Calculated properties

According to PBEsol on HSE06 geometries, the Hf–Hf complex ($\mathrm{Hf_{Al}}$–$\mathrm{Hf_{Al}}$) in alpha-alumina (charge 0, spin 1, about Ci symmetry, nucleus: O with 3 Al at 1.83 to 1.98 Å and 1 Hf at 2.08 Å, 2.08 Å from the atom with the most spin, mean of 2 alike) (remark: the ground state is unsure; the sign means little, as η is near 1) has a ¹⁷O nuclear quadrupole coupling e²Qq/h of -1.92 MHz.